MeOH adsorbed on amorphous SiO2 with 4.1 OH per nm², coverage 0.69 per nm², intact | rev-vdW-DF2//r²SCAN+rVV10 (remark: the same calculation in r2SCAN+rVV10 missed its lab check; one small patch, and a learned potential made the glass; the surface is metastable, as it has a lower form) | E_slab+ads − E_slab − E_ads,free: -0.87 eV
Si(100)-(2×1) with one Cl on each dimer atom and adsorbed HF, coverage 0.85 per nm², intact | HSE06-D3//r²SCAN+rVV10 (remark: not checked against measurements) | E_slab+ads − E_slab − E_ads,free: -0.17 eV
HCl adsorbate on a clean amorphous Al2O3 substrate, coverage 0.90 per nm², intact | rev-vdW-DF2//r²SCAN+rVV10 (remark: not checked against measurements; one small patch, and a learned potential made the glass; at best metastable, as a reacted form is lower in r2SCAN+rVV10) | E_slab+ads − E_slab − E_ads,free: -0.52 eV
XeF2 on the chlorinated monoclinic HfO2(-111) slab, terminal Cl at 2.3 nm⁻² and bridging Cl at 6.9 nm⁻², coverage 0.76 per nm², intact | rev-vdW-DF2//r²SCAN+rVV10 (remark: not checked against measurements; at best metastable, as a reacted form is lower in r2SCAN+rVV10) | E_slab+ads − E_slab − E_ads,free: -0.28 eV